Calculated properties

Crystal & Symmetry & Method & Result \\
\hline
Co2ZnGa5 & P4_2/m & r2SCAN & average partial charge on cobalt by Bader partitioning -0.60 e; average partial charge on zinc by Bader partitioning 0.15 e; average partial charge on gallium by Bader partitioning 0.21 e \\
Ti5Sn3N & P63/mcm & r2SCAN & average partial charge on titanium by Bader partitioning 1.22 e; average partial charge on tin by Bader partitioning -1.43 e; average partial charge on nitrogen by Bader partitioning -1.80 e \\